We ran rev-vdW-DF2 on HfTeHBr in R3m and found that its formation enthalpy is -1.02 eV atom⁻¹.

We ran MACE-MPA-0 (machine-learned potential) on tetragonal W-Ir-Cu compound WIr2Cu in I4/mmm, #139 and found that its B0 is 307 GPa.